DFT results

Q: What does r²SCAN on r²SCAN+rVV10 geometries give for a surface N atom (bonded to 2 H and 2 Si; donating an H bond to N, donating an H bond to O, donating an H bond to S; 2.1 Å below the adsorbate-free surface's top heavy atom) beside reacted MeSO3H (split into CH3O3S (with no bond to the surface) and H (on N)) on amorphous Si2N2O with 1.7 NH2, 3.4 OH and 3.4 NH per nm² (coverage 0.85 per nm²) (remark: one small patch, and a learned potential made the glass; the surface is metastable, as it has a lower form; other products may be lower)?
A: The ground-state QTAIM charge of N is -1.88 e and the Q_Bader of N (final state, incl. core-hole charge) is -1.60 e.

Q: What does r²SCAN on r²SCAN+rVV10 geometries give for a surface N atom (bonded to 3 Al, and to Si of the adsorbate; 0.1 Å above the adsorbate-free surface's top heavy atom) beside intact adsorbed SiHCl3 on clean AlN(10-10) (1.08 nm⁻² coverage) (remark: partly dissociated, with a bond stretched by over 18%; at best metastable, as a reacted form is lower)?
A: The ground-state QTAIM charge of N is -2.36 e and the Q_Bader of N (final state, incl. core-hole charge) is -1.76 e.

Task: estimate the r²SCAN on r²SCAN+rVV10 geometries result for a surface N atom (bonded to 2 H, and to O of the adsorbate; 1.2 Å above the adsorbate-free surface's top heavy atom) beside reacted atomic O (turned into H2NO (with NH2 from the slab, on Hf)) on aminated monoclinic HfO2(001), with 3.8 bridging NH2 and 3.8 bridging OH per nm² (coverage 0.95 per nm²) (remark: the surface is metastable, as it has a lower form; other products may be lower).
Answer: ground-state QTAIM charge of N -0.60 e and Q_Bader of N (final state, incl. core-hole charge) -0.76 e